DFT results

orthorhombic In₄Au₂Mg₅ (Pbam) by r²SCAN → 5d orbital population per Au atom (occupied states) 9.7, band center ε_5d − E_F of occupied Au states -5.37 eV, 5s orbital population per In atom (occupied states) 1.5, band center ε_5s − E_F of occupied In states -5.53 eV, 5p orbital population per In atom (occupied states) 2.8, band center ε_5p − E_F of occupied In states -3.06 eV
trigonal BaSi₂ by r²SCAN → Ba 5d projected DOS at the Fermi level (states/eV per Ba atom) 0.32, Si 3p projected DOS at the Fermi level (states/eV per Si atom) 0.18
monoclinic PuKRb₂Cl₆ (P2₁/c) by r²SCAN+U → Pu–Cl nearest-neighbor distance 2.72 angstrom, K–Cl nearest-neighbor distance 3.07 angstrom, Rb–Cl nearest-neighbor distance 3.29 angstrom
hexagonal LaB₃F₁₂ (P6₃/m) by r²SCAN + spin-orbit coupling → valence-band spin-splitting energy 0.00 meV, valence-band spin-splitting coefficient α 0.00 eV Å, spin-orbit-induced spin splitting in the conduction band 0.00 meV, conduction-band spin-splitting coefficient α 0.00 eV Å
trigonal CoLiK₂H₆ (P-3m1) by r²SCAN → shear modulus 13.3 GPa, Young's modulus 32.6 GPa, Poisson's ratio ν 0.23, density 1.97 g/cc, bulk modulus −V(∂P/∂V) 19.9 GPa, universal anisotropy index (5G_V/G_R + K_V/K_R − 6) 3.0
monoclinic Ta₃NdO₉ (P2₁/m) by r²SCAN → ⟨q_Bader⟩(Nd) 2.29 e, ⟨q_Bader⟩(Ta) 3.05 e, ⟨q_Bader⟩(O) -1.27 e
rhombohedral FeTlNa₂F₆ (R3) by r²SCAN+U → Fe–F nearest-neighbor distance 1.93 angstrom, Na–F nearest-neighbor distance 2.22 angstrom, Tl–F nearest-neighbor distance 2.58 angstrom
tetragonal Pt₄ZrCa₂Ge₃ (P-4m2) by r²SCAN → reflectance at a wavelength of 450 nm 47 %, reflectance at a wavelength of 550 nm 45 %, reflectance at a wavelength of 633 nm 45 %, reflectance at a wavelength of 650 nm 44 %
hexagonal SnTa₄GeC₂ (P-6m2) by r²SCAN → heat of formation -0.45 eV/atom
tetragonal GaIr₅V₄ (P4/mmm) by r²SCAN → average Bader volume of V 9.1 Å^3, average Bader volume of Ir 18.2 Å^3, average Bader volume of Ga 10.2 Å^3
hexagonal GaTaTi₂C₂ (P6₃/mmc) by r²SCAN → imaginary part of the dielectric constant due to interband transitions at 3 eV 14, imaginary part of the dielectric constant due to interband transitions at 5 eV 13
monoclinic CeSrBr₆ (C2/m) by r²SCAN+rVV10 → average volume per atom 36.2 Å³/atom